First-principles data

compound & symmetry & theory & remark & hole mass (harmonic mean over directions) [m_e] \\
\hline
tetragonal Al$_4$P$_3$As & I$\bar{4}$2m & HLE16 & - & 0.388 \\
rhombohedral KAuICl & R3m & optPBE-vdW & doubtful: it relaxed to a cell whose proportions differ from the given one's by over 8% & 1.607 \\